| crystal | case | functional | remark | E_LUMO − E_vac of the slab (after the step, any gaseous product desorbed) [eV] |
|---|---|---|---|---|
| hydrogen-passivated Si(100)-2×1 surface with one hydrogen atom on each dimer atom | etch step (*Si)2(*SiH)Si• + CHF3(g) → (*Si)2(*SiH)SiF + CHF2(g) (the dangling bond taking F from CHF3), 1.18 nm² cell | r²SCAN+rVV10 | its k-points omit Γ, so the gap may be too wide | -3.79 |